We ran r²SCAN+rVV10 on a vacuum-separated HfO2 (111) slab containing 5 cation planes and constructed from the non-centrosymmetric orthorhombic structure (space group Pca2_1) (polar c axis, 45 Å² surface cell with 4 H2O adsorbed per face and 1 H⁺ moved from the P+ face to the P− face) (remark: not checked against measurements) and found that its average cation–OH bond length for 2-fold coordinated OH on the positive polar surface is 2.17 angstrom, its mean q_Bader of OH bound to 2 cations (P+ surface) is -0.69 e, its mean bond distance of H2O with 1 neighboring cation at the surface with positive polarization charge is 2.28 angstrom and its mean Bader charge of H2O ligands bound to 1 cation on the face at the positive end of the polarization is -0.01 e.
When a vacuum-separated Hf0.5Zr0.5O2 (001) slab containing 6 cation planes and constructed from the non-centrosymmetric orthorhombic structure (space group Pca2_1) ([001] polar axis, layer-by-layer Hf/Zr ordering, HF adsorption on both faces (1 per face per 26 Å²), faces assigned by as-cut polarity) is calculated with r²SCAN+rVV10 (remark: not checked against measurements; the film left that phase as it relaxed, and what it became depends on the search), the average cation–OH bond length for 2-fold coordinated OH on the positive polar surface is 2.10 angstrom and the mean q_Bader of OH bound to 2 cations (P+ surface) is -0.63 e.
We ran r²SCAN+rVV10 on a vacuum-separated ZrO2 (111) slab containing 3 cation planes and constructed from the non-centrosymmetric orthorhombic structure (space group Pca2_1) (polar c axis, 46 Å² surface cell with 4 H2O adsorbed per face and 1 H⁺ moved from the P+ face to the P− face) (remark: not checked against measurements) and found that its d_avg(OH–cation) for 2-fold coordination at the negative polar surface is 2.23 angstrom, its average Bader charge of OH coordinated to 2 cations on the negatively polarized surface is -0.71 e, its mean Bader charge of H2O bound to no cations (at the polarization's negative face) is -0.01 e, its average bond length of H2O coordinated to 1 cation on the negatively polarized surface is 2.38 angstrom and its Bader charge averaged over H2O species bonded to 1 cation at the surface with negative bound charge is 0.00 e.